Crystal, Symmetry, Case, Method, Remark, Result
second transition state in the aqueous cleavage of the Si-Ge bond of Si(OSiH3)2(GeH3)-GeH3 (a cluster model of SiGe under its native oxide) by HF, -, "3 further explicit waters, etchant at 1 mol/L, associative path; at this point: Si-Ge breaks", B3LYP-D4/C-PCM, -, Si-Ge distance (bond to the leaving group) 2.730 Å; magnitude of the imaginary frequency 69 cm-1
SiC, "P6_3mc, no. 186", "glide on (0001) with slip vector 1/3[-1100], 4H polytype, glide-set plane, electron-doped to a carrier density of 10×10²⁰ cm⁻³", r²SCAN, -, slip vector length 1.777 Å
structural model 2 of the SiO2 film on Si3N4, -, O atom (bonded to 2 Si at 1.62 to 1.64 Å with an angle of 146°; 5.1 Å into the amorphous SiO2 from the interface) in a stack, PBEsol ΔSCF on HSE06 geometries, atoms' shifts narrowly missed their lab check; one small model of the interface, core-level O 1s binding-energy shift (relative to the mean line inside the amorphous SiO2) 0.15 eV; initial-state part of the O 1s shift (relative to the mean line inside the amorphous SiO2) 0.17 eV; final-state (screening) part of the O 1s shift (relative to the mean line inside the amorphous SiO2) -0.02 eV
reaction Ru(cod)(CO)3(g) + 2 CH3CH(CH3)OH(g) → Ru(s) + 2 CH3C(CH2)OH(g) + 4 C2H4(g) + 3 CO(g), -, "cod: 1,5-cyclooctadiene", CCSD(T) with measured sublimation enthalpies, -, reaction enthalpy at 298 K 4.83 eV
amorphous SiO2 with 4.1 OH per nm², -, "reaction O-[C4H12NSi]* + Hf(MeCp)2Me(OMe) → O-Hf(MeCp)2(OMe)* + [C4H12NSi]Me (Hf(MeCp)2Me(OMe) = methoxo(methyl)bis(methylcyclopentadienyl)hafnium) at a full inhibitor layer of bis(dimethylamino)dimethylsilane (bound by SiMe2(NMe2)2 + H* → SiC4H12N* + C2H7N; 2.1 per nm²), less one molecule per cell,, 1.45 nm² cell, gas at 10 Pa", transition-state theory on HSE06-D3(BJ)//r2SCAN+rVV10, "not checked against measurements; a higher saddle may lie on the way; from a constrained structure, not a true saddle; one patch of a glass that a learned potential made; the reference layer relaxed to a lower form; the slab has a lower form; with estimated vibrations", "log10 of the net rate per site in s⁻¹, ignoring competing reactions (150 °C) -29.6; log10 of the net rate per site in s⁻¹, ignoring competing reactions (250 °C) -24.7; log10 of the net rate per site in s⁻¹, ignoring competing reactions (350 °C) -21.3"
a-InZnO (In:Zn = 1:3), -, "In atom (bonded to 5 O; to 6 O without the defect; 2.81 Å from the defect) at an O vacancy (charge +2; the missing O was bonded to 2 In and 2 Zn; nearest metals In at 1.6 Å, Zn at 2.8 Å, In at 2.8 Å, Zn at 3.2 Å and Zn at 3.2 Å)", LAK on r2SCAN geometries, "such values missed their lab check, which had only other elements; a learned potential made the glass; includes a lasting rearrangement of the glass", quadrupole coupling C_Q of ¹¹⁵In -152 MHz
Si/Ti-terminated Ti5Si3(0001) with adsorbed TiI, -, -, optB88-vdW//rev-vdW-DF2, "the same calculation in rev-vdW-DF2 missed its lab check; some starts fell apart, so it may be short-lived", "formation energy (against Ti(s), HI(g) and H2(g)) -2.58 eV"
"HF on the fluorinated anatase TiO2(101) surface, terminal F 5.2 nm⁻², bridging F 5.2 nm⁻²", -, "undissociated, 0.86 molecules/nm²", r2SCAN+rVV10, -, net Bader charge on the adsorbate -0.01 e; vacuum level shift on adsorption 0.08 eV
Ta, "Im-3m, no. 229", "suspended (110)-oriented film, 1.17 nm in thickness,, 5 layers of atoms, upper face decorated with ordered nitrogen adatoms (6.5 nm⁻²), J ∥ [001], T = 300 K", PBEsol + non-self-consistent spin-orbit coupling on rescaled r2SCAN geometries, not checked against measurements, ballistic conductance per width 21.2 G₀/nm; ballistic conductance per cross-sectional area 1.42 ×10¹⁵ S/m²; ratio to the bulk's ballistic conductance per area 0.761; ratio to the bulk's conductivity (at the same constant relaxation time) 0.577; ratio to the clean film's ballistic conductance (along the same crystal direction) 0.841
amorphous HfO2 with 6.7 OH per nm², -, "surface Hf atom (bonded to 5 O, and to O of the adsorbate; 3.1 Å below the adsorbate-free surface's top heavy atom) beside reacted CO2 (turned into CHO3 (with OH from the slab, on Hf)), coverage 0.84 per nm²", r2SCAN+rVV10, "one small patch, and a learned potential made the glass; other products may be lower", shortest bond length Hf-O 2.04 Å; longest bond length Hf-O 2.18 Å; bond length Hf-O (to the adsorbate) 2.03 Å
amorphous InGaZnO4 of low density (4.75 g/cm³), -, "Zn atom (neighbours O at 1.89, 1.91, 1.96 and 2.16 Å; nearest metal In at 3.10 Å; 4.48 Å from the defect) at interstitial H (charge 0; as H on metal; nearest metals Zn at 1.7 Å, In at 2.6 Å, In at 2.8 Å, In at 3.0 Å and Ga at 3.2 Å)", r²SCAN, a learned potential made the glass; the structure isn't a minimum in HSE06; the isotropic part lacks core polarization; this form is never the stable one in HSE06, isotropic ⁶⁷Zn hyperfine coupling 0.0 MHz; principal ⁶⁷Zn hyperfine value (smallest in size) -0.7 MHz; principal ⁶⁷Zn hyperfine value (middle in size) -1.6 MHz; principal ⁶⁷Zn hyperfine value (largest in size) 2.2 MHz
amorphous In-Ga-Zn oxide (In:Ga:Zn = 2:1:1), -, "O atom (bonded to 3 In and 1 Zn; 3.24 Å from the defect) at interstitial H (charge +1; as a hydroxyl; nearest metals Zn at 2.6 Å, In at 2.6 Å, In at 2.6 Å, Zn at 3.0 Å and Ga at 3.0 Å)", r²SCAN, such values missed their lab check; a learned potential made the glass, quadrupole coupling C_Q of ¹⁷O -1.98 MHz; field-gradient asymmetry η 0.42
zinc-blende GaP, -, "interstitial F atom (F_i), defect charge of -1", r²SCAN, -, on-site force constant of F (in any direction) 4.6 eV/Å²
Si(100)-(2×1):H with one H per dimer atom, -, "reaction Si-H* + HfI4 → Si-HfI3* + HI, 1.18 nm² supercell, gas pressure 10 Pa", transition-state theory on rev-vdW-DF2//r2SCAN+rVV10, this method missed its lab check on sticking probabilities; with estimated vibrations, "log10 of the net rate per site in s⁻¹, ignoring competing reactions (150 °C) -16.3; log10 of the net rate per site in s⁻¹, ignoring competing reactions (250 °C) -13.5; log10 of the net rate per site in s⁻¹, ignoring competing reactions (350 °C) -11.6; log10 of the net rate per site in s⁻¹, ignoring competing reactions (450 °C) -10.2"
gas-phase ion-pair formation e⁻ + InMe(PH3) → In(PH3)⁺ + CH3⁻ + e⁻, -, -, r2SCAN-D4//ωB97X-D3(BJ), not checked against measurements, thermochemical threshold energy at 0 K 7.47 eV
ZrAl intermetallic, "Cmcm, no. 63", vacant Zr site (VZr), PBEsol + defect scattering theory, not checked against measurements, residual resistivity in the dilute limit (averaged over directions) 42.0 μΩ cm per at.%